Calculated properties

* normal Si-Si bond with an extra F atom near the interface of SiO2 on the (001) face of relaxed Si0.5Ge0.5, in the Si0.5Ge0.5, 0.7 Å away from interface 2: HISS (remark: one site in one model; not checked against measurements) F binding energy at fixed charge state q = 0 (free-atom reference, positive = bound) 3.58 eV, E_bind(F) (relative to the isolated atom, ε_F at the VBM of Si0.5Ge0.5, positive if exothermic) 4.28 eV, E_bind(F) (isolated-atom reference, exothermic positive, E_F at midgap of Si0.5Ge0.5) 3.69 eV
* an N dangling bond (backed by two Si) with added F near the interface of Si3N4 on Si(001), 0.4 Å into the amorphous Si3N4 from interface 1: r2SCAN meta-GGA (remark: one site in one model; the defect moves or rebonds away from this site; the site was built around H, so may be tight; a lower structure may be missing; its depth differs with its charge; not checked against measurements) F binding energy at fixed charge state q = 0 (free-atom reference, positive = bound) 0.73 eV, F detachment energy to a free atom (electron chemical potential at the Si valence band top, positive if bound) 0.73 eV, binding energy referenced to a single F atom in vacuum (Fermi level midway between the Si VBM and CBM, positive for exothermic binding) 0.69 eV, binding energy E_b with respect to a free F atom (E_F at the Si CBM, E_b > 0 if bound) 0.32 eV
* an O vacancy with added F near the interface of Si4O5N2 on Si(001), 1.5 Å into the amorphous Si4O5N2 from interface 1: HISS (remark: one site in one model; not checked against measurements) F detachment energy to a free atom (electron chemical potential at the Si valence band top, positive if bound) 5.21 eV, binding energy referenced to a single F atom in vacuum (Fermi level midway between the Si VBM and CBM, positive for exothermic binding) 4.51 eV
* extra F atom at the dangling bond of a C atom bound to three Si atoms in the vicinity of the SiO2/4H-SiC(11-20) interface, 0.9 Å on the 4H-SiC side of interface 2: HSE06 hybrid DFT (remark: one site in one model; the site was built around H, so may be tight; a lower structure may be missing; the passivant doesn't stay bonded at the defect; the defect moves or rebonds away from this site; its rebonding leaves an atom further out short of a bond; its depth differs with its charge; not checked against measurements) energy gain on capture of a neutral F atom from vacuum (Fermi level at the 4H-SiC conduction-band minimum, positive if exothermic) 3.48 eV
* interfacial N dangling bond backed by two Al and one Ga, with F added, in SiO2 on the polar faces of Al0.25Ga0.75N, 1.0 Å from the SiO2/N-face Al0.25Ga0.75N(000-1) interface (interface 2), on the Al0.25Ga0.75N side: HISS (remark: one site in one model; the site was built around H, so may be tight; a lower structure may be missing; not checked against measurements) F binding energy at fixed charge state q = 0 (free-atom reference, positive = bound) 1.80 eV, E_bind(F) (relative to the isolated atom, ε_F at the VBM of Al0.25Ga0.75N, positive if exothermic) 1.80 eV
* O vacancy plus F close to the interface between amorphous Al2O3 and β-phase Ga2O3(-201), 0.7 Å deep in a-Al2O3, measured from interface 2: r2SCAN meta-GGA (remark: one site in one model; a lower structure may be missing; not checked against measurements) binding energy (positive if bound) relative to a free F atom (Fermi level at the VBM of β-Ga2O3) 3.61 eV, binding energy (positive if bound) relative to a free F atom (Fermi level at mid-gap of β-Ga2O3) 5.12 eV
* Ge dangling bond backed by Si_2Ge, with added F, in the interface region of SiO2 on a strain-relaxed Si0.75Ge0.25(001) substrate, in the Si0.75Ge0.25, 0.9 Å away from interface 1: r2SCAN meta-GGA (remark: one site in one model; the site was built around H, so may be tight; a lower structure may be missing; not checked against measurements) F binding energy at fixed charge state q = 0 (free-atom reference, positive = bound) 5.03 eV, E_bind(F) (relative to the isolated atom, ε_F at the VBM of Si0.75Ge0.25, positive if exothermic) 5.03 eV, E_bind(F) (isolated-atom reference, exothermic positive, E_F at midgap of Si0.75Ge0.25) 4.95 eV, energy released on binding a free F atom with the Fermi level at the bottom of the Si0.75Ge0.25 conduction band 4.62 eV
* C substituting for O, with F added, near the a-HfO2/a-InGaZnO4 interface, 0.9 Å deep in a-InGaZnO4, measured from interface 1: HISS (remark: one site in one model; includes a wider rearrangement of the stack; its depth differs with its charge; an unsure charge correction; not checked against measurements) energy required to remove the F atom to a free atom, with the Fermi level at the VBM of amorphous InGaZnO4 3.14 eV, E_bind of F (isolated-atom reference, positive = stable against loss of the atom), E_F at mid-gap of amorphous InGaZnO4 4.92 eV